At the SevenNet-0 (machine-learned potential) level, Li2TaPO6 (space group R-3) shows a mean atomic volume of 9.1 A^3/atom.
At the PET-OMat-S (machine-learned potential) level, CdGeNSb (space group No. 156) shows a Voigt–Reuss–Hill shear modulus of 21.36 GPa, a Young's modulus E in the Hill approximation of 56.61 GPa, a C11 of 99.89 GPa, a C12 of 37.18 GPa, a C13 of 26.36 GPa and a C33 of 107.0 GPa.